DFT results

* vacancy-ordered double perovskite Rb2ZrCl6 [Fm-3m], neutral Rb vacancy, 36-atom cell: LDA highest spin moment of any atom 0.046 Bohr magnetons
* neodymium tritelluride [Cmcm], 2D sheet, thickness 1 layer: LDA+U+SOC highest spin moment of any atom 2.812 Bohr magnetons, highest atom-resolved orbital moment m$_{L}$ in absolute value 3.904 Bohr magnetons
* AgCrS$_{4}$Ti [P2]: PBEsol (remark: doubtful: the moment doesn't fit the electron count, so bands are partly filled on this k-mesh) highest spin moment of any atom 2.551 Bohr magnetons
* Al$_{3}$As$_{2}$In$_{3}$P$_{4}$ [P3m1], neutral vacant P site (site 3 of 4), 36-site supercell: r2SCAN highest spin moment of any atom 0.100 Bohr magnetons